| Compound | Space group | System | Functional | Remark | Result | measured |
|---|---|---|---|---|---|---|
| rocksalt CdS | Fm-3m, cubic | (110) surface, 9.5 Å thick | PBEsol | - | avg. NN distance rNN 2.615 angstrom; slab thickness between the outermost nuclei 7.619 angstrom; shortest interatomic distance d_min 2.576 angstrom | - |
| SiSn | I-4m2, tetragonal | B incorporated on the Si sublattice (next to 4 Si), 6.67% B substitution | PBE | doubtful | density of states N(E) averaged over approximately EF ± 0.4 eV 0.186 states/eV per atom | - |
| Sc3AlIn2N6 | P31m, trigonal | neutral N self-interstitial, calculated in a cell of 36 atoms | PBEsol | - | net magnetic moment of the simulation cell (spin only) 1 μB; maximum local spin moment 0.195 μB | - |
| β-Ga2O3 | C2/m | (100) surface, 17.9 Å film | PW91 | doubtful: it includes the strain energy of another functional's geometry | γ_surf 0.52 J m-2 | - |
| SiC3 | R3m, rhombohedral | O incorporated on the C sublattice (next to 3 C and 1 Si), biaxial ε∥ = -0.75% in (0001) ({111} in cubic indices), 1/21 substitution | PBEsol | - | calculated widest DOS gap near the Fermi level EF 0.430 eV; calculated gap between the highest occupied and lowest unoccupied levels 0.070 eV | - |
| TiMoTe4 | C2/m | sheet, 1 layer | LDA | - | density of states N(E) averaged over approximately EF ± 0.2 eV 0.719 states/eV per atom | - |
| MgZn2Te3 | P3m1, trigonal | (11-20) surface, 4.4 Å thick | r²SCAN+rVV10 | - | calculated min. direct gap 2.996 eV | - |
| BaMn2Sb2 | I4/mmm, tetragonal | Sr incorporated on the Ba sublattice, substituted fraction x = 1/5 | PBEsol | - | a-axis lattice constant 4.288 angstrom; unit-cell edge length c 13.62 angstrom; mean dopant–neighbour distance over the 8 closest atoms 3.531 angstrom; change in average atomic volume -0.923 % | - |
| Ti2CuAl | P4/mmm, tetragonal | neutral Cu monovacancy, pure-element reservoirs, 32-atom supercell | MACE-MPA-0 (machine-learned potential) | - | ΔEf 1.96 eV | - |
| AgAl | P-6m2, hexagonal | neutral Ag-on-Al antisite, calculated in a cell of 36 atoms | PBE | - | average outward relaxation of the first-neighbor shell around the defect 0.013 angstrom; maximum change in position of a host atom 0.081 angstrom | - |
| Al5P4As | R3m | (11-20) surface, 5.8 Å film | PET-OMat-S (machine-learned potential) | - | γ_surf 0.88 J m-2 | - |
| ScInN2 | R-3m, rhombohedral | (11-20) surface, 14.8 Å thick | r2SCAN | - | calculated min. direct gap 0.812 eV | - |
| Al6P2As3Sb | Cm, monoclinic | (010) surface, 6.1 Å thick | PBEsol | - | calculated min. direct gap 1.179 eV | - |
| In2AlSb3 | P3m1, trigonal | (11-20) surface, 9.1 Å thick | PET-OMat-S (machine-learned potential) | - | γ_surf 0.39 J m-2 | - |
| filled skutterudite LaFe4P12 | - | Mn incorporated on the Fe sublattice, 25% Mn substitution | PBE | - | a-axis lattice constant 7.874 angstrom; mean dopant–neighbour distance over the 6 closest atoms 2.323 angstrom; change in average atomic volume 1.848 % | - |
| WGeSi | I4mm, tetragonal | (100) surface, 9.9 Å thick | r2SCAN | - | density of states N(E) averaged over approximately EF ± 0.2 eV 0.552 states/eV per atom | - |
| NaLiTaNbO6 | R3, rhombohedral | - | PBEsol | - | εs 44.9 | - |
| In3GaSe3S | P3m1 | As substituting for Se (site 2 of 3), 1 in 12 | MACE-MPA-0+D3(BJ) (machine-learned potential) | - | energy of substitution 1.37 eV | - |
| Ga5AlP3As3 | Pm, monoclinic | neutral P monovacancy (site 1 of 3), pure-element reservoirs, 24-atom supercell | PET-MAD-S 1.6 (machine-learned potential) | - | ΔEf 3.56 eV | - |
| Al2SeS | Pmn21, orthorhombic | (100) surface, 7.5 Å thick | PBE | - | electron affinity χ 3.98 eV | - |
| InScNP | R3m, rhombohedral | (11-20) surface, 3.8 Å thick | PBE | doubtful: it includes the strain energy of another functional's geometry | γ_surf 0.43 J m-2 | - |
| Cd4Mg2Zn2Se3Te5 | Pm | - | PW91 | - | calculated energy band gap 0.72 eV | - |
| NbN | - | (10-10) film, about 10 Å thick, with Ta for the outermost Nb | r2SCAN | - | workfunction 4.18 eV | - |
| chalcopyrite AgGaS2 | - | (110) surface, 4.1 Å thick | LDA | doubtful: it includes the strain energy of another functional's geometry | γ_surf 0.49 J m-2 | - |
| InI | - | (001) thin film, around 12 Å in thickness | PBEsol | - | a-axis lattice constant 4.740 angstrom; b 12.43 angstrom; avg. NN distance rNN 3.189 angstrom; vertical height h between the lowest and highest atoms 9.339 angstrom | - |
| Sc2GaAlO6 | R3 | neutral Sc vacancy (site 2 of 2), 40-atom cell, from the pure elements | LDA | doubtful: it includes the strain energy of another functional's geometry | ΔEf 13.47 eV | - |
| MnFe2Si | Fm-3m | - | PBEsol | - | a-axis lattice constant 5.543 angstrom; ρ_calc 7.594 g/cm^3; avg. NN distance rNN 2.400 angstrom; shortest interatomic distance d_min 2.400 angstrom | a = 5.663 Å (L21, 298 K) |
| orthorhombic CoP | - | (001) surface, 5.5 Å thick | PBEsol | - | density of states N(E) averaged over approximately EF ± 0.2 eV 0.681 states/eV per atom | - |
| SnSi2Ge3 | P3m1, trigonal | Al incorporated on the Si sublattice (site 2 of 2), substituted fraction x = 1/8 | PW91 | doubtful: it includes the strain energy of another functional's geometry | energy of substitution -0.20 eV | - |
| Co3Ni2 | C2/m | (001) surface, 7.7 Å film | PBEsol | - | density of states N(E) averaged over approximately EF ± 0.2 eV 1.299 states/eV per atom; electron spin polarization in an energy window around EF -72.95 %; maximum local spin moment 1.844 μB | - |
| MgZnO2 | P3m1, trigonal | (11-20) surface, 4.9 Å thick | HSE06@PBE | - | electron affinity χ 3.27 eV | - |
| VSnS2Se2 | Pm, monoclinic | - | LDA | doubtful: it includes the strain energy of another functional's geometry | ΔHf -0.57 eV atom⁻¹ | - |